Relaxed structures from a DFT study of HfCp(NMe2)3 adsorbed on a free monolayer of WS2

They can include metastable forms and reference structures, such as a clean host or a free molecule. Learned potentials proposed many of the starting structures, and made any amorphous part.

A slab (C11H23HfN3S32W16), relaxed in r2SCAN+rVV10 with the first atom held:
86
Lattice="12.6823 0 0 -6.3411 10.9832 0 0 0 27" pbc="T T F"
S 1.585 0.915 5
S 4.755 0.916 4.994
S 7.928 0.919 4.989
S 11.099 0.915 5
S 0 3.659 4.999
S 3.169 3.659 4.995
S 6.344 3.661 4.992
S 9.514 3.661 4.997
S -1.586 6.405 4.996
S 1.587 6.405 4.996
S 4.758 6.408 4.994
S 7.927 6.408 4.997
S -3.173 9.151 4.996
S -0.002 9.15 4.988
S 3.176 9.152 4.991
S 6.342 9.153 4.999
W 1.587 10.068 6.545
W 0 1.83 6.563
W 3.171 1.83 6.559
W 6.343 1.83 6.555
W 9.511 1.83 6.559
W -1.584 4.577 6.56
W 1.586 4.575 6.559
W 4.756 4.574 6.552
W 7.927 4.576 6.558
W -3.169 7.322 6.56
W 0.001 7.322 6.555
W 3.173 7.324 6.557
W 6.342 7.322 6.56
W -4.755 10.067 6.562
W -1.585 10.068 6.553
W 4.755 10.068 6.561
S 1.587 0.915 8.125
S 4.758 0.913 8.119
S 7.924 0.907 8.115
S 11.094 0.914 8.127
S 0.001 3.662 8.124
S 3.174 3.661 8.121
S 6.341 3.661 8.117
S 9.512 3.662 8.121
S -1.582 6.409 8.123
S 1.588 6.408 8.118
S 4.756 6.401 8.116
S 7.927 6.406 8.123
S -3.167 9.153 8.122
S 0.005 9.157 8.107
S 3.163 9.158 8.118
S 6.34 9.152 8.125
H 6.508 1.929 10.433
H 4.348 7.99 10.422
H 8.924 1.987 10.49
H 0.613 7.693 10.57
H -0.99 9.821 10.816
H 2.796 7.34 10.959
C 3.708 7.827 11.303
H 5.237 10.028 11.395
C 6.523 1.58 11.478
C 8.892 1.614 11.525
C 0.28 8.129 11.5
C -0.572 9.247 11.63
H 5.615 1.003 11.652
H 9.808 1.042 11.69
N 7.708 0.807 11.76
H 4.252 7.121 11.953
N 3.435 9.072 11.983
H 6.475 2.483 12.107
H 8.92 2.494 12.187
C 4.702 9.712 12.306
Hf 1.683 9.957 12.615
C 0.622 7.684 12.8
H 5.366 9.02 12.844
H 4.554 10.587 12.941
H 1.271 6.853 13.036
C -0.755 9.5 13.009
H -1.341 10.299 13.439
C -0.021 8.529 13.734
H 7.887 1.579 14.371
N 2.324 10.619 14.436
H 0.046 8.458 14.81
H 3.197 8.755 14.86
C 8.354 0.892 15.08
C 2.953 9.697 15.358
H 9.261 1.373 15.476
H 3.891 10.11 15.761
H 7.667 0.761 15.931
H 2.307 9.466 16.221

A slab (C11H23HfN3S32W16), relaxed in r2SCAN+rVV10 with the first atom held:
86
Lattice="12.6823 0 0 -6.3411 10.9832 0 0 0 27" pbc="T T F"
S 1.585 0.915 5
S 4.753 0.916 4.998
S 7.925 0.914 4.995
S 11.097 0.914 4.997
S 0.001 3.658 4.998
S 3.169 3.659 5.001
S 6.338 3.658 4.996
S 9.511 3.657 4.994
S -1.585 6.404 4.992
S 1.582 6.402 4.994
S 4.755 6.403 4.993
S 7.924 6.404 4.991
S -3.172 9.154 4.994
S -0.002 9.151 4.995
S 3.17 9.151 4.992
S 6.341 9.151 4.996
W -0.001 1.828 6.561
W 3.169 1.83 6.564
W 6.34 1.828 6.559
W 9.511 1.828 6.559
W -1.587 4.573 6.556
W 1.584 4.575 6.562
W 4.755 4.576 6.56
W 7.926 4.573 6.555
W -3.172 7.32 6.551
W -0.001 7.319 6.557
W 3.169 7.319 6.552
W 6.339 7.319 6.557
W -4.757 10.066 6.559
W -1.587 10.067 6.557
W 1.585 10.066 6.555
W 4.754 10.065 6.557
S 1.583 0.912 8.124
S 4.756 0.912 8.123
S 7.925 0.912 8.121
S 11.094 0.911 8.122
S -0.003 3.66 8.123
S 3.17 3.663 8.128
S 6.342 3.66 8.121
S 9.51 3.659 8.12
S -1.591 6.404 8.114
S 1.587 6.408 8.122
S 4.751 6.409 8.119
S 7.929 6.404 8.113
S -3.171 9.148 8.12
S 3.169 9.145 8.116
S 6.339 9.15 8.12
S -0.001 9.152 8.117
H -0.105 7.146 10.319
H 6.441 7.026 10.357
H 5.133 5.011 10.586
H 1.903 9.952 10.719
H 1.079 5.017 10.773
H 4.573 9.886 10.758
C 0.16 7.485 11.333
H 0.246 8.57 11.307
C 6.149 7.32 11.377
H 6.158 8.407 11.425
C 4.915 5.326 11.618
C 2.519 9.89 11.604
C 3.928 9.857 11.625
N 4.861 6.773 11.733
C 1.179 5.414 11.796
N 1.373 6.855 11.8
H 3.974 4.861 11.915
H 6.941 6.943 12.045
H -0.697 7.224 11.976
H 2.007 4.898 12.284
H 5.708 4.906 12.257
H 0.262 5.138 12.339
Hf 3.151 7.594 12.532
C 2.058 9.808 12.941
C 4.345 9.752 12.975
H 5.364 9.691 13.325
H 1.025 9.792 13.259
C 3.187 9.73 13.79
N 3.158 6.555 14.291
H 5.237 6.302 14.408
H 1.076 6.652 14.542
H 3.17 9.649 14.867
C 4.349 6.204 15.035
C 1.974 6.406 15.112
H 4.301 5.165 15.396
H 1.87 5.373 15.477
H 4.487 6.843 15.922
H 2.002 7.056 16.002

A slab (C11H23HfN3S32W16), relaxed in r2SCAN+rVV10 with the first atom held:
86
Lattice="12.6823 0 0 -6.3411 10.9832 0 0 0 27" pbc="T T F"
S 1.585 0.915 5
S 4.754 0.912 5
S 7.928 0.914 4.999
S 11.096 0.915 5.001
S -0.001 3.661 5.005
S 3.168 3.658 5.003
S 6.342 3.66 5
S 9.511 3.661 5.004
S -1.584 6.404 5.004
S 1.584 6.404 5.005
S 4.754 6.404 5.001
S 7.927 6.404 4.999
S 0 9.149 5.001
S 3.17 9.149 4.999
S -3.169 9.15 4.998
S 6.341 9.151 4.997
W -0.001 1.829 6.564
W 3.17 1.828 6.565
W 6.342 1.828 6.559
W 9.511 1.829 6.564
W -1.586 4.576 6.567
W 1.585 4.574 6.567
W 4.755 4.573 6.562
W 7.925 4.576 6.566
W -3.171 7.321 6.562
W -0.001 7.321 6.567
W 3.17 7.321 6.564
W 6.342 7.32 6.56
W -4.755 10.066 6.559
W -1.586 10.065 6.563
W 1.587 10.067 6.561
W 4.755 10.066 6.56
S 1.583 0.911 8.126
S 4.759 0.913 8.124
S 7.926 0.914 8.125
S 11.097 0.912 8.126
S -0.001 3.659 8.13
S 3.171 3.658 8.128
S 6.338 3.656 8.123
S 9.51 3.66 8.129
S -1.589 6.407 8.132
S 1.585 6.406 8.129
S 4.756 6.403 8.123
S 7.927 6.411 8.127
S -3.176 9.149 8.124
S 0.003 9.154 8.124
S 3.172 9.152 8.126
S 6.342 9.152 8.117
H 7.832 4.627 10.371
H -1.553 8.834 10.444
H -2.914 10.841 10.476
H 5.65 7.658 10.605
H 6.59 10.142 10.912
H 6.481 5.59 10.978
H -2.603 4.969 11.241
C 7.394 5.076 11.276
C 5.854 8.144 11.547
C -1.857 8.631 11.483
C -3.155 10.611 11.527
H -1.843 7.546 11.615
C 6.344 9.457 11.71
H 2.223 0.082 11.756
N -3.165 9.189 11.769
H 7.116 4.235 11.933
N 8.332 5.966 11.923
H 3.952 0.132 12.138
H -1.08 9.06 12.135
C 9.565 5.236 12.179
Hf -4.518 7.903 12.611
H 9.362 4.295 12.713
H -2.431 5.819 12.795
C 5.686 7.575 12.835
H 5.336 6.575 13.046
C 6.486 9.703 13.096
H -5.826 10.612 13.548
C 6.073 8.541 13.793
N -3.576 7.662 14.406
H -2.4 9.394 14.381
H 8.059 5.881 14.789
H 6.068 8.412 14.865
C -2.71 8.609 15.072
C 8.703 6.599 15.304
H -1.805 8.117 15.46
H -3.108 6.047 15.687
H -3.204 9.088 15.933
H 8.153 6.981 16.18

A slab (C11H23HfN3S32W16), relaxed in r2SCAN+rVV10 with the first atom held:
86
Lattice="12.6823 0 0 -6.3411 10.9832 0 0 0 27" pbc="T T F"
S 1.585 0.915 5
S 4.756 0.914 4.999
S 7.925 0.915 5.002
S 11.097 0.917 5
S 0.001 3.663 5.003
S 3.17 3.664 5.002
S 6.339 3.661 4.998
S 9.515 3.661 4.998
S -1.585 6.408 5.004
S 1.585 6.407 5.005
S 4.755 6.409 5.003
S 7.927 6.41 4.999
S -3.171 9.152 5.002
S 0 9.152 5.004
S 3.167 9.152 5.002
S 6.341 9.153 5
W 0 1.831 6.563
W 3.172 1.831 6.561
W 6.34 1.831 6.562
W 9.511 1.832 6.562
W -1.585 4.576 6.565
W 1.585 4.577 6.566
W 4.757 4.577 6.564
W 7.928 4.576 6.556
W -3.171 7.324 6.566
W -0.001 7.322 6.567
W 3.17 7.323 6.567
W 6.341 7.323 6.564
W -4.755 10.068 6.564
W -1.587 10.068 6.564
W 1.584 10.069 6.566
W 4.753 10.07 6.56
S 1.589 0.915 8.122
S 4.751 0.914 8.123
S 7.925 0.918 8.127
S 11.096 0.916 8.125
S 0 3.66 8.129
S 3.172 3.66 8.127
S 6.345 3.664 8.12
S 9.51 3.662 8.125
S -1.586 6.407 8.13
S 1.585 6.407 8.13
S 4.757 6.407 8.128
S 7.927 6.402 8.122
S -3.169 9.155 8.132
S -0.003 9.152 8.13
S 3.171 9.155 8.128
S 6.336 9.157 8.121
H 7.937 8.079 10.338
H 5.405 2.412 10.422
H 6.189 0.163 10.462
H 0.378 0.401 10.747
H 2.002 2.522 10.81
H -2.362 7.766 10.977
H 6.941 9.231 11.233
C 7.751 8.512 11.334
C 5.024 2.289 11.448
C 5.805 0.059 11.489
C 0.786 0.856 11.637
H 4.18 2.966 11.571
H -0.785 9.99 11.636
N 4.656 0.918 11.711
C 1.637 1.98 11.67
N -3.737 9.114 11.877
H 7.398 7.682 11.968
C -2.702 8.096 11.972
H 5.831 2.624 12.119
H 6.635 0.308 12.169
H -3.079 7.204 12.494
H -1.837 8.457 12.53
Hf 3.017 0.028 12.569
C 0.573 0.426 12.97
C 1.954 2.249 13.024
H 6.319 10.562 13.278
H 2.597 3.039 13.384
C 1.291 1.291 13.829
H 5.387 0.975 14.341
N -2.438 10.477 14.33
H -3.8 8.917 14.683
H 1.338 1.224 14.905
C 4.934 0.244 15.013
C -3.032 9.49 15.208
H -0.61 10.564 15.383
H -2.277 8.78 15.577
H 4.54 0.785 15.889
H -3.498 9.95 16.095

A slab (C11H23HfN3S32W16), relaxed in r2SCAN+rVV10 with the first atom held:
86
Lattice="12.6823 0 0 -6.3411 10.9832 0 0 0 27" pbc="T T F"
S 1.585 0.915 5
S 4.755 0.915 4.999
S 7.926 0.916 4.997
S 11.098 0.915 4.999
S -0.001 3.662 5.002
S 3.17 3.663 5.002
S 6.341 3.663 5
S 9.514 3.663 5
S -1.585 6.407 5
S 1.586 6.406 5.002
S 4.753 6.406 5
S 7.927 6.406 4.998
S -3.172 9.154 5
S 0 9.154 4.999
S 3.171 9.152 5.001
S 6.34 9.154 4.999
W 0 1.83 6.563
W 3.171 1.831 6.562
W 6.34 1.832 6.56
W 9.513 1.832 6.559
W -1.585 4.577 6.566
W 1.584 4.576 6.566
W 4.755 4.577 6.564
W 7.928 4.576 6.563
W -3.172 7.323 6.561
W 0.001 7.324 6.561
W 3.17 7.322 6.564
W 6.34 7.321 6.557
W -4.757 10.068 6.563
W -1.585 10.069 6.563
W 1.585 10.069 6.561
W 4.756 10.069 6.563
S 1.587 0.917 8.123
S 4.756 0.916 8.125
S 7.925 0.917 8.117
S 11.095 0.92 8.126
S 0 3.657 8.129
S 3.17 3.66 8.127
S 6.342 3.661 8.126
S 9.512 3.658 8.127
S -1.585 6.413 8.119
S 1.584 6.408 8.127
S 4.757 6.408 8.125
S 7.924 6.408 8.123
S 6.34 9.147 8.121
S -3.171 9.153 8.126
S 0 9.154 8.125
S 3.17 9.155 8.126
H -3.084 5.47 10.426
H -6.112 10.873 10.377
H -0.685 5.189 10.545
H 9.261 0.144 10.63
H 8.005 2.498 10.776
H 4.982 10.461 11.026
H 1.471 1.813 11.277
C 5.969 10.833 11.297
C 9.002 0.664 11.539
C 9.528 5.093 11.458
C 8.332 1.904 11.617
H 8.548 4.63 11.576
C -0.803 4.817 11.573
H 0.025 4.13 11.763
N -2.089 4.168 11.759
N -0.435 1.143 11.939
H 6.451 10.084 11.947
H -3.116 5.977 12.115
C 0.922 1.598 12.207
H -0.684 5.68 12.247
Hf 10.666 2.297 12.592
H 1.493 0.828 12.747
H 0.923 2.497 12.825
C 9.274 0.228 12.86
C 8.191 2.24 12.984
H 3.449 10.303 13.134
H 7.735 3.138 13.376
C 8.767 1.2 13.754
N -1.243 2.846 14.4
H -1.822 4.859 14.382
H 12.125 0.898 14.783
H 8.821 1.163 14.832
C -1.425 4.113 15.073
C -0.705 1.849 15.302
H -0.473 4.492 15.475
H 0.27 2.16 15.706
H -2.121 4.033 15.924
H 11.315 1.667 16.163

A slab (C11H23HfN3S32W16), relaxed in r2SCAN+rVV10 with the first atom held:
86
Lattice="12.6823 0 0 -6.3411 10.9832 0 0 0 27" pbc="T T F"
S 1.585 0.915 5
S 4.758 0.915 4.998
S 7.927 0.915 4.999
S 11.098 0.916 5
S -0.002 3.659 5.002
S 3.172 3.66 4.999
S 6.342 3.662 5.001
S 9.512 3.662 5.002
S -1.586 6.405 5.003
S 1.585 6.405 5
S 4.757 6.405 4.999
S 7.928 6.406 5.002
S -3.17 9.151 5
S 0.001 9.15 4.998
S 3.171 9.151 4.997
S 6.343 9.152 4.998
W 0 1.829 6.565
W 3.172 1.829 6.559
W 6.342 1.829 6.561
W 9.511 1.83 6.562
W -1.585 4.575 6.566
W 1.585 4.573 6.561
W 4.756 4.576 6.564
W 7.927 4.577 6.564
W -3.171 7.321 6.565
W 0 7.322 6.563
W 3.172 7.32 6.56
W 6.341 7.322 6.561
W -4.756 10.066 6.563
W -1.583 10.067 6.56
W 1.585 10.066 6.56
W 4.757 10.067 6.559
S 1.588 0.913 8.125
S 4.757 0.914 8.124
S 7.927 0.913 8.125
S 11.095 0.913 8.125
S 0.001 3.659 8.127
S 3.169 3.657 8.122
S 6.343 3.659 8.124
S 9.511 3.66 8.128
S -1.585 6.407 8.127
S 1.586 6.403 8.121
S 4.758 6.411 8.126
S 7.924 6.408 8.13
S 6.336 9.15 8.123
S -3.167 9.154 8.123
S 0.002 9.152 8.125
S 3.172 9.151 8.119
H 4.832 4.524 10.337
H -4.747 8.923 10.438
H -6.234 10.84 10.497
H 2.53 7.458 10.611
H 3.45 5.422 10.968
H 3.321 9.981 10.991
H 7.077 4.963 11.171
C 4.389 4.948 11.25
C 7.648 8.683 11.473
C 6.24 10.585 11.549
H 7.723 7.598 11.583
C 2.712 7.925 11.567
H 11.599 0 11.803
N 6.313 9.162 11.775
C 3.125 9.259 11.769
H 4.159 4.093 11.907
N 5.297 5.876 11.886
C 6.567 5.203 12.118
H -4.279 9.142 12.13
H 0.649 0.14 12.152
Hf 5.042 7.79 12.61
H 6.415 4.252 12.652
H 7.236 5.816 12.725
C 2.587 7.307 12.837
H 2.298 6.283 13.02
C 3.264 9.469 13.161
H 3.584 10.384 13.639
C 2.925 8.263 13.823
N 6.022 7.566 14.387
H 7.105 9.358 14.381
H 5.067 5.729 14.751
H 2.937 8.1 14.89
C 6.854 8.54 15.057
C 5.693 6.463 15.266
H 7.793 8.087 15.41
H 6.599 5.942 15.611
H 6.356 8.969 15.942
H 5.152 6.797 16.166
